r²SCAN+rVV10 predicts that a W atom (in F5W; bonded to 5 F, and to 2 O of the surface) of the adsorbed product of the step O-H* + WF6 → O-WF5* + HF on amorphous InGaZnO4 with 6.9 OH per nm² (coverage 0.86 per nm²) (remark: one small patch, and a learned potential made the glass; the surface is metastable, as it has a lower form; the product may have lower forms) has a smallest bonded W–F distance of 1.85 Å, a max. W-F bond distance of 2.12 Å, a minimum adsorbate–substrate bond length d(W–O) of 1.79 Å, a longest W–O bond length to the surface of 2.05 Å and a height above the topmost non-hydrogen atom of the adsorbate-free surface of 0.0 Å.
r²SCAN+rVV10 gives a W atom (in F4W; bonded to 4 F, and to 3 O of the surface) of reacted WF6 (split into F4W (on Al and O) and 2 × F (on Al)) on Al2O3(0001) (α phase, clean surface) (at a coverage of 0.73/nm²) (remark: other products may be lower) a smallest bonded W–F distance of 1.83 Å, a max. W-F bond distance of 2.16 Å, a minimum adsorbate–substrate bond length d(W–O) of 1.86 Å, a longest W–O bond length to the surface of 2.12 Å and a height above the topmost non-hydrogen atom of the adsorbate-free surface of 1.4 Å.
r²SCAN+rVV10 gives a W atom (in F5W; bonded to 5 F, and to 2 O of the surface) of reacted WF6 (split into F5W (on O and Zr) and F (on Zr)) on pristine monoclinic ZrO2(-111) (at a coverage of 0.75/nm²) (remark: other products may be lower) a smallest bonded W–F distance of 1.84 Å, a max. W-F bond distance of 2.08 Å, a minimum adsorbate–substrate bond length d(W–O) of 1.88 Å, a longest W–O bond length to the surface of 1.95 Å and a height above the topmost non-hydrogen atom of the adsorbate-free surface of 1.2 Å.
r²SCAN+rVV10 gives a W atom (in F5W; bonded to 5 F, and to 2 Mo of the surface) of the adsorbed product of the step WF6 → WF5* + F* on pristine molybdenum (110) substrate (at a coverage of 0.89/nm²) (remark: the product may have lower forms) a smallest bonded W–F distance of 1.91 Å, a max. W-F bond distance of 1.98 Å, a minimum adsorbate–substrate bond length d(W–Mo) of 2.64 Å, a longest W–Mo bond length to the surface of 2.65 Å and a height above the topmost non-hydrogen atom of the adsorbate-free surface of 2.1 Å.